Computed values

Trimethylindium adsorbed on a full inhibitor layer of (dimethylamino)trimethylsilane (bound by SiMe3(NMe2) + H* → SiC3H9* + C2H7N; 2.5 per nm²), less one molecule per cell, on amorphous HfO2 with 6.7 OH/nm² (at a gas pressure of 10 Pa, in a 1.19 nm² simulation cell) was studied in transition-state theory on rev-vdW-DF2//r²SCAN+rVV10 (remark: not checked against measurements; one patch of a glass that a learned potential made; with estimated vibrations), where its log10(equilibrium coverage) of the molecularly adsorbed species at 250 °C, as a fraction of sites and with reactions neglected equals -7.0.
The reaction [C8H17O3P]H* + RuO4 → [C8H17O3P]RuO3(OH)* at a full inhibitor layer of octylphosphonic acid (bound by OctPO3H2 → PC8H18O3* + ½ H2; 5.4 per nm²), less one molecule per cell, on bare Cu(111) surface (at a gas pressure of 10 Pa, in a 1.48 nm² simulation cell) was studied in transition-state theory on rev-vdW-DF2//r²SCAN+rVV10 (remark: not checked against measurements; from a constrained structure, not a true saddle; the rate leaves out the wait in a deeper state, so may be far too fast; the reference layer relaxed to a lower form; the top may be a constrained point on the way into the layer; with estimated vibrations), where its Arrhenius activation energy of the reaction from the adsorbed state at 250 °C equals 0.55 eV, its common logarithm of the forward reaction rate coefficient (per second, from the adsorbed state) at 250 °C equals 6.8, its log10 of the reverse rate constant in s⁻¹ at 250 °C equals -2.5 and its log10 of the reaction probability at 250 °C equals -5.4.